Computed values

Ga1 Pd1 Y2 (P4/mmm); HSE12s; density of states within about 0.4 eV of the Fermi level: 0.484 states/eV per atom
A15 Nb3Si, Cu_Nb, 1 of 24 replaced; DFT-r2SCAN; density of states within about 0.4 eV of the Fermi level: 0.834 states/eV per atom